Formula; System; Method; Result
Ge–Lu pair (neutral atoms, isolated); most stable electronic state found within the spin-unrestricted approach; scalar-relativistic r2SCAN; "spin-squared expectation value ⟨S²⟩ at 1.4 Å 0.76; spin-squared expectation value ⟨S²⟩ at 1.5 Å 0.76; spin-squared expectation value ⟨S²⟩ at 1.6 Å 0.76; spin-squared expectation value ⟨S²⟩ at 1.8 Å 0.77; spin-squared expectation value ⟨S²⟩ at 2 Å 0.78; spin-squared expectation value ⟨S²⟩ at 2.2 Å 0.93"
N–Ni pair (neutral atoms, isolated); most stable electronic state found within the spin-unrestricted approach; scalar-relativistic r2SCAN; "spin-squared expectation value ⟨S²⟩ at 0.125 Å 0.76; spin-squared expectation value ⟨S²⟩ at 0.15 Å 0.77; spin-squared expectation value ⟨S²⟩ at 0.2 Å 0.77; spin-squared expectation value ⟨S²⟩ at 0.25 Å 0.77; spin-squared expectation value ⟨S²⟩ at 0.3 Å 0.77; spin-squared expectation value ⟨S²⟩ at 0.35 Å 0.77"
Fe–Ag pair (neutral atoms, isolated); most stable electronic state found within the spin-unrestricted approach; scalar-relativistic r2SCAN; "spin-squared expectation value ⟨S²⟩ at 0.3 Å 1.07; spin-squared expectation value ⟨S²⟩ at 0.35 Å 0.76; spin-squared expectation value ⟨S²⟩ at 0.4 Å 0.76; spin-squared expectation value ⟨S²⟩ at 0.45 Å 0.77; spin-squared expectation value ⟨S²⟩ at 0.5 Å 3.76; spin-squared expectation value ⟨S²⟩ at 0.6 Å 3.76"
Be–Ca pair (neutral atoms, isolated); most stable electronic state found within the spin-unrestricted approach; scalar-relativistic r2SCAN; "spin-squared expectation value ⟨S²⟩ at 0.3 Å 2.00; spin-squared expectation value ⟨S²⟩ at 0.35 Å 0.00; spin-squared expectation value ⟨S²⟩ at 0.4 Å 0.00; spin-squared expectation value ⟨S²⟩ at 0.45 Å 2.00; spin-squared expectation value ⟨S²⟩ at 0.5 Å 2.01; spin-squared expectation value ⟨S²⟩ at 0.6 Å 2.01"
an isolated pair of neutral Li and Ca atoms; lowest electronic state found, spin-unrestricted; scalar-relativistic r2SCAN; "spin-squared expectation value ⟨S²⟩ at 0.3 Å 3.75; spin-squared expectation value ⟨S²⟩ at 0.35 Å 3.75; spin-squared expectation value ⟨S²⟩ at 0.4 Å 3.75; spin-squared expectation value ⟨S²⟩ at 0.45 Å 3.75; spin-squared expectation value ⟨S²⟩ at 0.5 Å 3.75; spin-squared expectation value ⟨S²⟩ at 0.6 Å 3.75"
N–Ru pair (neutral atoms, isolated); most stable electronic state found within the spin-unrestricted approach; scalar-relativistic r2SCAN; "spin-squared expectation value ⟨S²⟩ at 0.15 Å 3.75; spin-squared expectation value ⟨S²⟩ at 0.2 Å 0.75; spin-squared expectation value ⟨S²⟩ at 0.25 Å 0.75; spin-squared expectation value ⟨S²⟩ at 0.3 Å 0.75; spin-squared expectation value ⟨S²⟩ at 0.35 Å 0.75; spin-squared expectation value ⟨S²⟩ at 0.4 Å 0.76"
Nb–Sn pair (neutral atoms, isolated); most stable electronic state found within the spin-unrestricted approach; scalar-relativistic r2SCAN; "spin-squared expectation value ⟨S²⟩ at 0.8 Å 0.77; spin-squared expectation value ⟨S²⟩ at 0.9 Å 0.77; spin-squared expectation value ⟨S²⟩ at 1 Å 0.77; spin-squared expectation value ⟨S²⟩ at 1.1 Å 0.75; spin-squared expectation value ⟨S²⟩ at 1.2 Å 0.76; spin-squared expectation value ⟨S²⟩ at 1.3 Å 3.79"
Ni–Ba pair (neutral atoms, isolated); most stable electronic state found within the spin-unrestricted approach; scalar-relativistic r2SCAN; "spin-squared expectation value ⟨S²⟩ at 1.3 Å 0.00; spin-squared expectation value ⟨S²⟩ at 1.4 Å 0.00; spin-squared expectation value ⟨S²⟩ at 1.5 Å 0.00; spin-squared expectation value ⟨S²⟩ at 1.6 Å 0.00; spin-squared expectation value ⟨S²⟩ at 1.8 Å 0.00; spin-squared expectation value ⟨S²⟩ at 2 Å 0.00"